Computed values

According to HISS, an In vacancy near the interface of HfO2 on In-terminated InAs(001) (1.0 Å into the InAs from interface 2, the lower cation-terminated (001) face of InAs against HfO2, at a site bonded to 2 As + 2 O) (remark: one site in one model; one charge is only metastable; the defect moves or rebonds away from this site; includes a wider rearrangement of the stack; the same calculation in HSE06 missed its lab check) has an E$_t$ − E$_v$ (-1/-2), InAs of 1.70 eV and an E$_t$ − E$_v$ (-1/-3), InAs of 1.26 eV. At the HSE06 level, a V_O defect in the vicinity of the interface between Al$_2$O$_3$ and the In-terminated (001) surface of InAs (InAs side of interface 2 between the lower cation-terminated InAs(001) surface and Al$_2$O$_3$, depth 0.2 Å, site bonded to 1 Al and 2 In) (remark: one site in one model; one charge is only metastable; includes a wider rearrangement of the stack; not converged with the cell's size; an unsure charge correction; this method missed its lab check) shows an E$_t$ − E$_v$ (+2/0), InAs of 1.42 eV, an E$_c$ − E(+2/0), InAs of -1.18 eV, a (+2/0) charge transition level above the VBM of amorphous Al$_2$O$_3$ of 3.25 eV and an E$_{CBM}$(a-Al$_2$O$_3$) − ε(+2/0) of 2.18 eV.